When trigonal Ga2Zn2S5 (P-3m1) is calculated with r²SCAN+D3(BJ), the lowest optical phonon at the zone centre (negative if imaginary) is -65.77 cm⁻¹.
We ran PET-OMat-S (machine-learned potential) on hexagonal GaNiPtHf (P-6m2) and found that its lowest optical phonon at the zone centre (negative if imaginary) is 73.50 cm⁻¹.